Computed values

Mg3Pb4S3Se4 (R3m), neutral vacancy on the lead sublattice (V(Pb)) (site 1 of 4), 42-atom supercell, referenced to the pure elements by LDA (remark: doubtful: it includes the strain energy of another functional's geometry) => E_form 1.9 eV
Hf2RuRh (Fm-3m), silver substitutional on rhodium (Ag(Rh)), on 1 of 8 sublattice sites by HSE06 => average DOS within approximately ±0.4 eV of the Fermi level 0.552 states/eV per atom
4H-germanium carbide (P6_3mc), neutral vacancy on the germanium sublattice (V(Ge)) (site 1 of 2), supercell of 32 atoms, under germanium-rich conditions by MACE-MPA-0 (machine-learned potential) => E_form 4.9 eV
Tl2SeCl2Br4 (I4/m), (101) surface, 11.6 Å film by LDA => electron affinity 4.9 eV
1T-titanium disulfide, silicon substitutional on titanium (Si(Ti)), on 1 of 9 sublattice sites by r2SCAN+D3(BJ) => unit cell dimension a 3.400 Å, c 5.707 Å, mean dopant-site bond length (CN = 6) 2.308 Å, lattice volume change on a per-atom basis -0.051 %
MgY3Sc3Se8 (R-3m), neutral C interstitial, 30-atom cell, from the pure elements by TM (remark: doubtful: it includes the strain energy of another functional's geometry) => E_form 2.5 eV
CaLa2Zn (001) (Immm), t_film = 6.1 Å by HSE06 (remark: doubtful) => average DOS within approximately ±0.2 eV of the Fermi level 1.391 states/eV per atom
diamond cubic tin, substitutional iron (Fe(Sn)), 3.12% Fe doping by HSEsol => average DOS within approximately ±0.4 eV of the Fermi level 0.131 states/eV per atom, maximum local spin moment 3.647 μB
K3NbO2Se2 (Fmm2) by HSE06 => shear modulus (VRH average) 8.40 GPa, modulus of elasticity (Hill average) 21.13 GPa, νH 0.258, longitudinal wave velocity of the polycrystalline aggregate 3.073 km/s, aggregate shear-wave velocity VS 1.755 km/s, Debye temperature from elastic constants 185.9 K
YLuO3 (Cm), nitrogen substitutional on oxygen (N(O)) (site 7 of 9), on 1 of 18 sublattice sites by r2SCAN => calculated maximum gap around the Fermi energy 2.859 eV, calculated E_gap (HOMO-LUMO) 1.105 eV
YSc3Cu4 (P4/mmm), hafnium substitutional on scandium (Hf(Sc)) (site 1 of 3), on 1 of 12 sublattice sites by LDA => average DOS within approximately ±0.4 eV of the Fermi level 0.876 states/eV per atom
Co3Zn (R-3m), (11-20) surface, 7.5 Å film by PBEsol => mean nearest-neighbor separation 2.368 Å, z_max − z_min of the slab's atomic positions 6.656 Å, shortest interatomic contact 2.316 Å
BaPt2CuGa4 (10-10) (R-3m), t_film = 4.9 Å by r2SCAN-L (remark: doubtful) => average DOS within approximately ±0.2 eV of the Fermi level 0.404 states/eV per atom
Ti4AuZnC2 (P-6m2) by r2SCAN+SOC => average DOS within approximately ±0.4 eV of the Fermi level 0.629 states/eV per atom
LuVO4, (001) film, about 8 Å thick (on the ordered crystal's own axes) by PBEsol => electron affinity 4.9 eV
VCo3 (Pm-3m), Nb substituting for V, 1 in 8 by PBEsol => average DOS within approximately ±0.4 eV of the Fermi level 1.017 states/eV per atom
V4Ru4Ni5 (100) (I4/m), t_film = 13.8 Å by r2SCAN => work function 4.2 eV
CuHg3Co4S8 (R-3m) by HSE06 (remark: doubtful: it includes the strain energy of another functional's geometry) => E_form -0.3 eV/atom
Na2Te2AsPO10 (P1) by r2SCAN => 50th-percentile optical transition energy 8.586 eV, ΔH_mix relative to NaTePO5 (P-1) and NaTeAsO5 (P-1) 4.213 meV/atom
Ta5C2N3 (P-6m2), neutral vacancy on the tantalum sublattice (V(Ta)) (next to 3 C and 3 N), 40 atoms per supercell by r2SCAN => average outward breathing displacement of the defect's nearest neighbours 0.108 Å, largest displacement magnitude among host-lattice atoms 0.192 Å
Zr6MoAg (C2/m), lead substitutional on molybdenum (Pb(Mo)), on 1 of 4 sublattice sites by vdW-DF-cx (remark: doubtful: it includes the strain energy of another functional's geometry) => energy of substitution -0.4 eV
CrB-type strontium monogermanide (001) (Cmcm), t_film = 18.6 Å by r2SCAN+SOC => work function 2.7 eV
AgInSn2 (110) (P4/mmm), t_film = 4.7 Å by optB88-vdW => work function 4.5 eV
ZrSe3 (P21/m), Co substituting for Se (site 2 of 3), 1 in 24 by rVV10 (remark: doubtful: the moment doesn't fit the electron count, so bands are partly filled on this k-mesh) => average DOS within approximately ±0.4 eV of the Fermi level 0.174 states/eV per atom, spin polarisation near the Fermi level -15.80 %, total spin moment ms of the cell 1.979 μB, maximum local spin moment 1.647 μB
CuIrS2 (R-3m), (11-20) surface, 3.6 Å film by PBEsol => work function 4.8 eV
RhCo (P4/mmm) by PET-OMat-S (machine-learned potential) (remark: without LO-TO splitting) => highest optical phonon frequency at Γ 225 cm-1
ScGeTe (P4/nmm), (100) surface, 13.4 Å film by r2SCAN+SOC => work function 4.5 eV
HfRhPtIn (100) (I-4m2), t_film = 6.3 Å by r2SCAN => average DOS within approximately ±0.2 eV of the Fermi level 0.746 states/eV per atom
Sc2SbSe (R-3m) by HISS => average DOS within approximately ±0.4 eV of the Fermi level 0.361 states/eV per atom
Ba2PtPd (010) (P2_1/m), t_film = 9.2 Å by PBEsol => γ_surf 0.7 J m-2
Ca3VN3 (Cmcm), (001) surface, 5.0 Å film by PBEsol => γ_surf 0.8 J m-2
Sr2Pd (I4/mcm), (100) surface, 3.7 Å film by SCAN+rVV10 => average DOS within approximately ±0.2 eV of the Fermi level 0.537 states/eV per atom